Calculated properties

r2SCAN meta-GGA predicts that YMoAlC [Pbcm, no. 57] has a computed energy gap of 0.0 eV.

r2SCAN meta-GGA predicts that Zr2Be2Te [P-6m2] has a computed energy gap of 0.0 eV.